First-principles data

With HSE06 on r2SCAN geometries, we obtain for an In atom (neighbours O at 2.00, 2.12, 2.13 and 2.18 Å; H at 1.93 Å; nearest metal Ga at 3.08 Å; 1.93 Å from the defect) at an O vacancy holding one H (charge 0; as H on metal; the missing O was bonded to 2 In and 1 Zn; nearest metals In at 1.8 Å, In at 2.0 Å, In at 2.6 Å, Ga at 3.2 Å and Ga at 3.3 Å) in amorphous InGaZnO₄ quenched at 270 K/ps (remark: not checked against measurements; a learned potential made the glass; this method's Ga and In couplings were 30 to 70% too small in two measured radicals; the isotropic part lacks core polarization; this form is never the stable one in HSE06) an isotropic hyperfine interaction with the indium-115 nucleus of 152 MHz, a ¹¹⁵In HFCC (smallest-magnitude principal component) of 143 MHz, a ¹¹⁵In hyperfine coupling tensor principal component (intermediate in magnitude) of 144 MHz and a principal ¹¹⁵In hyperfine coupling constant of greatest magnitude of 170 MHz.